Computed values

| Formula | Space group | System | Method | Remark | Result |
|---|---|---|---|---|---|
| zinc-blende indium(III) phosphide | F-43m, no. 216 | cobalt substitutional on indium, charge -1, 3 unpaired electrons, no free-carrier scattering, 1e20 defects/cm³ | HSE06 (partly with r2SCAN force constants) + T-matrix and Boltzmann transport | the same calculation in r2SCAN missed its lab check on dopants that give free carriers; the defect's scattering is probably a little low; leaves out scattering by the defect's spin or reorientation | lattice contribution to thermal conductivity at 300 K including boundary scattering with Lb = 20 nm 4.12 W m⁻¹ K⁻¹; lattice contribution to thermal conductivity at 300 K including boundary scattering with Lb = 100 nm 10.0 W m⁻¹ K⁻¹; lattice contribution to thermal conductivity at 300 K including boundary scattering with Lb = 1000 nm 23.5 W m⁻¹ K⁻¹ |
| the gas-phase dissociative ionization e⁻ + CH → C⁺ + H + 2 e⁻ | - | - | r2SCAN-D4//ωB97X-D3(BJ) | not checked against measurements | thermochemical onset at 0 K 15.00 eV |
| one Mo adatom on defective free-standing monolayer 1T-PtSe2 (one Pt vacancy) | - | - | RPBE on r2SCAN+rVV10 geometries | the same calculation in r2SCAN+rVV10 missed its lab check | relative energy of the permeation transition state (reference: isolated atom) -2.44 eV; energy at the top of the pass-through path measured from the adatom state on the pristine monolayer -1.28 eV |
| Ru(0001), with a quarter layer of O in hcp hollows (2×2) | - | O atom (bonded to H and C; donating an H bond to O) of intact adsorbed acetic acid, coverage 0.99 per nm² | RPBE ΔSCF on r2SCAN+rVV10 geometries | - | binding energy Eb of the oxygen 1s level with respect to the Fermi energy after calibration to one experimental line 533.21 eV |
| (010) 180° domain wall in orthorhombic Pca21 ZrO2 | - | with the tetragonal pattern reversed and the polar layers in register, which is locally Pbca, at +1% biaxial strain across the polar axis | HSE06 on r2SCAN+rVV10 geometries | not checked against measurements | calculated band gap Eg (of a single domain, on the supercell's k-mesh) 5.53 eV; calculated band gap Eg (with the walls, on the supercell's k-mesh) 5.42 eV; valence band edge relative to the single-domain value -0.01 eV; conduction band edge energy referenced to the single-domain conduction band edge -0.12 eV |
| gaseous SiF⁺ | - | singlet, cation of: fluorosilylidyne radical | ωB97X-D3(BJ) | - | Hirshfeld atomic charge of Si 1.07 e; Hirshfeld atomic charge of F -0.07 e |
| the reaction Ir(CH3C(O)CC(CH3)O)* → Ir* + CH3C(O)CC(CH3)O* on Ir(111) | - | - | rev-vdW-DF2 | this method missed its lab check | transition-state energy relative to the adsorbed reactant 0.93 eV |
| zinc-blende SiC (3C, F-43m) with 3.12% In substitution on the Si sublattice (1.5×10²¹ dopants/cm³) | - | periodic array of neutral dopants, at the undoped r2SCAN lattice, no spin-orbit coupling | r2SCAN meta-GGA | not checked against measurements; its carriers are neither clearly free nor bound | mag. moment/dopant 0.71 μ_B; spin magnetic moment at the In site 0.04 μ_B; magnetic moment μNN on the neighbors of In 0.18 μ_B |
| one Re atom on free-standing pristine monolayer InSe | - | - | r2SCAN+rVV10 | this method missed its lab check; may not be converged | saddle-point energy for Re permeation through the sheet, relative to bulk Re 7.48 eV |
| TiN | Fm-3m | Al migration by the interstitial mechanism | RPBE on r2SCAN geometries | not checked against measurements | migration energy for three-dimensional diffusion 1.75 eV; E_sol of Al at the highest saddle point (μ_Al = E_bulk) 9.43 eV |
| amorphous InGaZnO_x (In/Ga/Zn molar ratio 2/2/1) | - | O atom (neighbours Zn at 1.99 Å (which has 4 O), In at 2.12 Å (5 O), In at 2.21 Å (5 O), In at 2.25 Å (6 O)), defect-free, quenched sample 5 | HSE06 ΔSCF on r2SCAN geometries | not checked against measurements; a learned potential made the glass | O 1s binding energy relative to the average for oxygen in the defect-free film 0.00 eV |
| step Al(CH3)(ad) + H(ad) → CH4(ad) + Al(ad) on the W (110) facet | - | - | harmonic transition-state theory on optB88-vdW//rev-vdW-DF2 | the same calculation in rev-vdW-DF2 missed its lab check on barriers | base-10 logarithm of the per-site forward rate constant in s⁻¹ at 200 °C and unit coverages -8.3; base-10 logarithm of the per-site forward rate constant in s⁻¹ at 300 °C and unit coverages -4.6; base-10 logarithm of the per-site forward rate constant in s⁻¹ at 400 °C and unit coverages -2.0; lg(k_rev/s⁻¹) at 300 °C, site-normalised, unit coverages 1.0 |